Crystal  Case  Theory  Summed spin population Σρ(B) [electrons]  Summed spin population Σρ(N) [electrons]
h-BN  N_B-V_B pair, q=-2, S=1/2, approx. C1, expt. lattice  r2SCAN on HSE06 geometries  0.21  0.79